When monoclinic ordered CuGa0.5Al0.5SeS (No. 5) is calculated with r²SCAN, the first moment of the normalized copper partial phonon density of states is 116 cm^-1, the first moment of the normalized gallium partial phonon density of states is 177 cm^-1, the first moment of the normalized aluminum partial phonon density of states is 317 cm^-1, the first moment of the normalized selenium partial phonon density of states is 167 cm^-1 and the first moment of the normalized sulfur partial phonon density of states is 276 cm^-1.
We ran r2SCAN+SOC on orthorhombic Ba5Sb4 (No. 64) (remark: The undoped crystal's own electrons and holes change the coefficient by 10 μV/K or more up to 10¹⁹ per cm³ at 600 K and up to 10²⁰ at 900 K, and the second set's often at heavier doping and lower temperature too. Those values hang on the gap, and on giving electrons and holes the same relaxation time. r2SCAN usually makes a gap too narrow. HSE06 gives these bands a gap of 0.69 eV) and found that its equilibrium electron-hole pair density of the undoped crystal at 300 K is 1.4e+16 per cm³, its equilibrium electron-hole pair density of the undoped crystal at 600 K is 3.2e+18 per cm³ and its equilibrium electron-hole pair density of the undoped crystal at 900 K is 2.4e+19 per cm³.